Computed values

We ran DFT (PBEsol) on MnRu3B2C2 (P-6m2) (remark: doubtful: it includes the strain energy of another functional's geometry) and found that its enthalpy of formation is 0.14 eV per atom.
When ZrWN2 (P-6) (-1.5% biaxial strain parallel to (10-10)) is calculated with LAK, the volume per atom is 11.8 Å³ per atom.
When zinc-blende FeN (F-43m) (-0.8% strain applied along the [110] axis) is calculated with DFT (PBEsol) (remark: without LO-TO splitting), the highest phonon wavenumber at q = 0 (without LO–TO splitting) is 655 1/cm.
When Pt2GeSi (Pmn21) is calculated with DFT (PBEsol), the length of lattice vector a is 3.626 angstrom, the unit-cell edge length b is 5.708 angstrom, the cell length c is 6.002 angstrom, the crystallographic density Dx is 13.12 g/cm^3 and the average nearest-neighbor distance ⟨dNN⟩ is 2.459 angstrom.
When Li2CdSrH6 (P4/mmm) is calculated with DFT (PBEsol), the lowest zone-center optical phonon frequency (negative if imaginary) is -233.1 1/cm.
We ran DFT (PBE) on ordered Cd0.5Hg0.5S0.5Se0.5 (R3m) and found that its length of lattice vector a is 4.305 angstrom, its cell length c is 21.14 angstrom, its crystallographic density Dx is 6.226 g/cm^3 and its average nearest-neighbor distance ⟨dNN⟩ is 2.618 angstrom.
We ran DFT (LDA) on Al6MoO12 (R-3) (+3.38% shear strain between [11-20] and [1-100]) (remark: doubtful) and found that its mh* (harmonic average over directions) is 0.992 m₀.
When AlGaN2 (R-3m) is calculated with DFT (r2SCAN), the ε(0) is 28.9.
We ran PET-MAD-S 1.6+D3(BJ) (machine-learned potential) on Tl3AlGa2S3Se3 (Cm) and found that its GH is 17.94 GPa, its E_Hill is 45.26 GPa and its ν (Hill average) is 0.262.
We ran hybrid DFT (HSE06) on GeHf2O6 (C222) (-1% biaxial strain parallel to (100)) and found that its calculated band gap is 5.88 eV.
We ran DFT (PBE) on RuCoSi4 (R-3m) and found that its volume per atom is 14.1 Å³ per atom.
When YScV2Si4S4 (I4mm) (+1.6% biaxial strain parallel to (001)) is calculated with DFT (PBEsol), the D(E) averaged from about 0.4 eV below to about 0.4 eV above EF is 0.462 states/eV per atom, the ΔE vs. the undeformed cell is 6.320 meV per atom and the half-trace of the in-plane stress tensor (compression negative) is 4.103 GPa.